α-Al2O3 (#167), C_Al-Mg_Al complex, charge +3, C1 symmetry; RPBE at r2SCAN's lattice (remark: the ground state's spin is unsure); average distance between the defect C atom and 3 neighboring O atoms: 1.303 angstrom
(2×1)-reconstructed Si(100) surface with each dimer atom capped by a single H, band of the rock of CH3 bonded to N (mixed with the rock of CH3 bonded to C; the higher in wavenumber of 2 such; one mode per cell) at the reacting site after the step Si-H* + Hf(NEtMe)4 → Si-NEtMe* + HfH(NEtMe)3, 1.2 nm² cell; r2SCAN+rVV10 (remark: not checked against measurements; the product may have lower forms); IR band intensity per simulation cell (electric field along the surface normal): 4.9 km/mol
hydroxylated bixbyite In2O3(111), with 3.4 bridging OH per nm², Mo atom (in F5Mo; bonded to 5 F, and to O of the surface) of reacted MoF6 (split into F5MoO (with O from the slab, on In) and F (on In)), coverage 0.56 per nm²; r2SCAN on r2SCAN+rVV10 geometries (remark: other products may be lower); ground-state Bader charge of Mo: 3.03 e
bare Cu(100) substrate, ordered monolayer of the phosphonic acid C11H26NO3P (R-PO(OH)2 → RPO3H* + ½ H2, R = 11-aminoundecyl); r2SCAN+rVV10 on rev-vdW-DF2 geometries (remark: this kind of calculation missed its lab check; at one density or more, a proton has passed between the heads, so the equation gives their average form); most stable coverage by energy per molecule (among 3.94, 4.51 and 5.26): 4.51 molecules/nm²
β-Si3N4(0001) with surface group densities of 6.0 nm⁻² for NH2 and 6.0 nm⁻² for NH, etch step (*N)2(*NH)Si(OH) + H2O(g) + NH3(g) → (*N)2Si(OH)2···*NH2 + NH3(g) (H2O adding across the Si-N back bond (to *NH), with NH3 as the proton's relay), 1.50 nm² cell; r2SCAN+rVV10; calculated gap between the highest occupied and lowest unoccupied levels of the thin slab before reaction, including surface states: 3.91 eV; calculated E_LUMO − E_HOMO of the reacted thin slab (surface states counted, any gas product removed): 3.80 eV
amorphous SiO2 with 4.1 OH/nm², band of the Si-O stretch of OH bonded to Si (mixed with the motion of the slab's own bonds; the lower in wavenumber of 2 such; one mode per cell) at the reacting site before the step O-H* + (O)2Hf(C5H5)(NMe2)* → (O)3Hf(C5H5)* + HNMe2 (earlier: HfCp(NMe2)3 binds at O-H and loses NMe2 as HNMe2, then the grafted group loses NMe2 as HNMe2 to another O-H), 1.5 nm² cell; r2SCAN+rVV10 (remark: one small patch, and a learned potential made the glass); avg. bond length (stretching bonds): 1.625 angstrom; k_∥ (Cartesian, interatomic, along the bond): 26.9 eV/Å²; assigned motion's contribution to the vibrational band: 67 %
Pd_6 on a bare (110)-oriented rutile TiO2 substrate, lowest form found, unreacted with the surface; r2SCAN+rVV10 (remark: this method missed its lab check; this method wrongly makes the bulk metal magnetic; depends on the slab's thickness); E_form per atom (vs. bulk metal): 1.45 eV
interstitial O at the (11-21) twin boundary in TaN with the WC structure, one solute atom per 0.66 nm²; DFT (r2SCAN) (remark: not checked against measurements; the host has moments that may be an artifact); Rice-Wang change in work of separation per solute atom, solute left in its as-cleaved position (negative if embrittling): -3.16 eV; segregation-induced change in ideal work of fracture per unit area, solute staying at its as-cleaved site: -0.77 J/m2; segregation energy to the free surface from an interstitial site in bulk TaN, solute left where cleavage leaves it (negative if bound): -4.40 eV
reaction Rh(MeCp)(chd)* → Rh(chd)* + (MeCp)* on Rh(211) precovered with 7.3 CO per nm², 1.78 nm² cell, chd: 1,3-cyclohexadiene; harmonic transition-state theory on r2SCAN+rVV10//rev-vdW-DF2 (remark: the same calculation in rev-vdW-DF2 missed its lab check on clean surfaces' barriers; the slab's lower magnetic state isn't used; may be too fast, as any rise to the separated fragments isn't counted); log10 of the forward rate coefficient in s⁻¹ at 200 °C: 7.3; log10 of the forward rate coefficient in s⁻¹ at 300 °C: 8.2; log10 of the forward rate coefficient in s⁻¹ at 400 °C: 8.8; log10(reaction probability per collision from the gas) at 300 °C, site blocking by the layer ignored: 0.0
monoclinic ZrO2 (P21/c), Si on Zr's site next to Si on Zr's site, charge +1, C1 symmetry, local vibrational mode: the 2nd highest of 3; DFT (r2SCAN); modal KE fraction on the defect Si with the smaller d_min(Si–O): 0.45; mode kinetic energy fraction on O at 1.65 Å from the defect's Si: 0.25; mode kinetic energy fraction on O at 1.66 Å from the defect's Si: 0.22
the aqueous conversion of [Sn(C3H2O4)(OH)]⁻ (distorted trigonal pyramidal, singlet, ligand bound by 2 carboxyl O) to [Sn(C3H2O4)(OH)(H2O)]⁻ (trigonal pyramidal, singlet, ligand bound by 1 carboxyl O), balanced by liquid water; ligand, in any protonation state: malonate; LC-ωPBE-D3(BJ)/SMD//B3LYP-D4 with no outer waters (remark: not checked against measurements); standard Gibbs energy change (ΔG°, 25 °C): 32.0 kJ mol⁻¹
amorphous In-Ga-Zn oxide (In:Ga:Zn = 1:4:1), O atom (bonded to 2 Ga and 2 Zn; 3.67 Å from the defect) at an O vacancy holding one H (charge +1; as H on metal; the missing O was bonded to 3 Ga and 1 Zn; nearest metals Ga at 1.8 Å, Ga at 2.0 Å, Ga at 2.4 Å, Zn at 2.6 Å and Ga at 3.6 Å); DFT (r2SCAN) (remark: such values missed their lab check; a learned potential made the glass); ¹⁷O quadrupolar coupling constant C_Q: -2.20 MHz; EFG tensor asymmetry: 0.34
GaAl3P4 (P-43m), Sn on P's site, an ordered alloy; hybrid DFT (HSE06) (remark: a charge may not be stable; not checked against measurements); most positive stable charge: 2 e
Mg-doped wurtzite ZnS with Mg on 16.7% of cation sites, stress-free, one quasi-random Zn40Mg8S48 cell, single domain; DFT-PBEsol (remark: not checked against measurements); piezoelectric stress constant e33: 0.27 C/m2; piezoelectric stress constant e31: -0.18 C/m2; piezoelectric stress constant e15: -0.13 C/m2; piezoelectric modulus e31,f of a laterally clamped film: -0.27 C/m2
dissociation of adsorbed HCOOH into adsorbed CHOH and O on the Ir(211) surface precovered with 1.6 MeCp ligands per nm², 1.82 nm² cell; optB88-vdW//rev-vdW-DF2 (remark: not checked against measurements); Δ_rE for separately adsorbed species: -0.64 eV
single Ir impurity atom in glassy SiOₓ with x = 1.5, charge +1, mean over cells; PBEsol on r2SCAN geometries (remark: not checked against measurements; the glass is a bond-switching model; a lower path may be missing); E_m (10 Å, from lowest-energy site): 4.66 eV
substitutional S_Co at the coincidence boundary between B20 CoSi (001) and TaN (0001) in the WC structure with Ta termination, substituting for Co 0.5 Å from the interface plane, one solute atom per 1.54 nm², matched at 8:21 surface cells, rotated by 0°, TaN strained by -0.5% and -1.5%; DFT (r2SCAN) (remark: not checked against measurements; an idealized interface, with no sites tried inside the TaN; r2SCAN probably overstates its magnetism; the host has moments that may be an artifact; the interface was relaxed in a higher electronic state; the solute relaxes over 1 Å off that site); segregation energy from substitutional solution in the CoSi bulk (negative when the solute is bound): -2.77 eV
gaseous HNCO, name: isocyanic acid; binary-encounter-Bethe (BEB) theory on G0W0 levels//ωB97X-D3(BJ) (remark: not checked against measurements); electron energy at the ionization cross section maximum: 92 eV
hexagonal La2O3 (#164), point defect Mn_La, charge +1, spin 3/2, about Cs symmetry, nucleus: O with 1 Mn at 1.83 Å and 3 La at 2.54 to 2.61 Å, 1.83 Å from the atom with the most spin; hybrid DFT (HSE06) (remark: this charge is never the stable one); isotropic ¹⁷O HFCC: -10.7 MHz; anisotropic part b of the ¹⁷O hyperfine interaction (A∥ = a_iso + 2b): 3.87 MHz; eQV_zz/h at the ¹⁷O nucleus: 1.57 MHz; asymmetry parameter of the electric-field-gradient (EFG) tensor: 0.39; N↑ − N↓ in the atom's Voronoi cell: 0.069 electrons; site-projected net spin of s character (PAW sphere): 0.003 electrons
hafnon (HfO4Si), La_Hf-Si_Hf complex, charge -2, spin 1/2, about C1 symmetry, nucleus: Hf with 8 O at 2.00 to 2.36 Å, 3.94 Å from the atom with the most spin; DD-PBE0 on HSE06 geometries; N↑ − N↓ in the atom's Voronoi cell: 0.002 electrons
film of HfO2 on SiO2-covered Si(001), Si atom (bonded to 1 H at 1.60 Å, 2 O at 1.67 to 1.75 Å and 2 Si at 2.32 to 2.38 Å; bonded to the added H; 0.5 Å into the Si from the Si/SiO2 interface at the channel's upper face) at interstitial H (charge -1; 0.9 Å into the Si from the Si/SiO2 interface at the channel's upper face) in a stack; r2SCAN ΔSCF on HSE06 geometries (remark: atoms' shifts narrowly missed their lab check; one small model of the interface; the frozen core made Si's shifts 12% too large in test molecules); Si 2p binding energy shift with respect to the average in the interior of defect-free silicon: 0.68 eV
wurtzite AlN (P63mc), interstitial O, net spin 1 μB at charge -1 and 0 μB at charge -2, in a metastable form at charge -1; HSE06 + one-dimensional multiphonon theory (remark: one charge is never the lowest (negative U); such values missed their lab check badly, and real capture can be far faster); direct multiphonon electron capture cross-section at 300 K, charge state -1: 1.8e-21 cm²; direct multiphonon electron capture cross-section at 150 K, charge state -1: 9.8e-23 cm²; direct multiphonon electron capture cross-section at 450 K, charge state -1: 1.4e-20 cm²; electron trapping coefficient at 300 K via direct multiphonon emission, trap charge state -1 prior to capture: 3.9e-14 cm³/s; E_σ for electron capture near 300 K, initial charge state q = -1: 0.13 eV
Si2N2O (Cmc21), C on N's site next to P on Si's site, charge -1, spin 1/2, about C1 symmetry, nucleus: N with 2 Si at 1.68 to 1.70 Å and 1 P at 1.86 Å, 1.86 Å from the atom with the most spin; hybrid DFT (HSE06) (remark: this charge is never the stable one); a_iso(¹⁴N): 81.3 MHz; axial part b of the ¹⁴N hyperfine interaction (A∥ = a_iso + 2b): 8.81 MHz; C_Q(¹⁴N): -2.34 MHz; asymmetry parameter of the electric-field-gradient (EFG) tensor: 0.49; N↑ − N↓ in the atom's Voronoi cell: 0.197 electrons; site-projected net spin of s character (PAW sphere): 0.027 electrons
Y,V-codoped polar orthorhombic HfO2 (Pca2₁) with 9.38% Y and 9.38% V on the cation sites, stress-free, one quasi-random Hf26Y3V3O64 cell; r2SCAN+rVV10; volumetric mass density: 9.369 g/cm^3